First-principles data

Crystal & Symmetry & Case & Method & Long-wavelength refractive index (IPA) & Long-wavelength birefringence in the independent-particle approximation & experimental value \\
\hline
NaIn4Br5 & Immm & gap: HSE06, wavelength: 589, thickness: 500 & r2SCAN+rVV10 with independent particles and HSE06's gap, at long wavelengths & 2.58 & 0.240 & - \\
Ta$_{2}$HfO$_{6}$F$_{2}$ & Cm & gap: HSE06, wavelength: 589, thickness: 500 & r2SCAN with independent particles and HSE06's gap, at long wavelengths & 1.98 & 0.097 & - \\
iron vanadium oxide Fe$_{3}$VO$_{6}$ & R3 & gap: HSE06, wavelength: 589, thickness: 500 & r2SCAN+U with independent particles and HSE06's gap, at long wavelengths & 2.44 & 0.087 & - \\
infinite-layer FeSrO$_{2}$ & - & gap: own, wavelength: 589, thickness: 500 & r2SCAN+U with independent particles and r2SCAN+U's gap, at long wavelengths & 2.22 & 0.225 & - \\
Li2ZnBO2(BO3) & Cmc21 & gap: HSE06, wavelength: 589, thickness: 500 & r2SCAN with independent particles and HSE06's gap, at long wavelengths & 1.65 & 0.067 & - \\
sodium lutetium sulfide NaLuS$_{2}$ & R$\bar{3}$m & gap: HSE06, wavelength: 589, thickness: 500 & r2SCAN with independent particles and HSE06's gap, at long wavelengths & 2.22 & 0.111 & - \\
lutetium aluminum selenide LuAlSe$_{3}$ & Pnma & gap: HSE06, wavelength: 589, thickness: 500 & r2SCAN+rVV10 with independent particles and HSE06's gap, at long wavelengths & 2.35 & 0.070 & - \\
Tl$_{3}$RbBr$_{2}$Cl$_{2}$ & R$\bar{3}$m & gap: HSE06, wavelength: 589, thickness: 500 & r2SCAN+rVV10 with independent particles and HSE06's gap, at long wavelengths & 2.15 & 0.043 & - \\
FeO & C2/c & gap: HSE06, wavelength: 589, thickness: 500 & r2SCAN+U with independent particles and HSE06's gap, at long wavelengths & 2.18 & 0.050 & FeO (Fm-3m): refractive index = 2.38 (at 550 nm) \\
bismuth oxide BiO$_{2}$ & C2/c & gap: HSE06, wavelength: 589, thickness: 500 & r2SCAN with independent particles and HSE06's gap, at long wavelengths & 2.49 & 0.143 & - \\
calcium zinc hydride Ca$_{2}$ZnH$_{6}$ & Fm$\bar{3}$m & gap: HSE06, wavelength: 589, thickness: 500 & r2SCAN with independent particles and HSE06's gap, at long wavelengths & 2.31 & 0.000 & - \\
BaB$_{2}$O$_{3}$F$_{2}$ & P31m & gap: HSE06, wavelength: 589, thickness: 500 & r2SCAN with independent particles and HSE06's gap, at long wavelengths & 1.63 & 0.009 & - \\
potassium iron oxide K$_{13}$Fe$_{4}$O$_{17}$ & P$\bar{1}$ & gap: HSE06, wavelength: 589, thickness: 500 & r2SCAN+U with independent particles and HSE06's gap, at long wavelengths & 1.82 & 0.080 & - \\
Zn$_{2}$KPS & I4mm & gap: G0W0, wavelength: 589, thickness: 500 & r2SCAN with independent particles and G0W0's gap, at long wavelengths & 2.36 & 0.133 & - \\
Tl$_{3}$BSe$_{3}$ & P2$_{1}$/m & gap: HSE06, wavelength: 589, thickness: 500 & r2SCAN with independent particles and HSE06's gap, at long wavelengths & 2.85 & 0.320 & - \\
potassium vanadium molybdenum oxide KVMoO$_{6}$ & Pnma & gap: own, wavelength: 589, thickness: 500 & r2SCAN with independent particles and r2SCAN's gap, at long wavelengths & 2.16 & 0.144 & - \\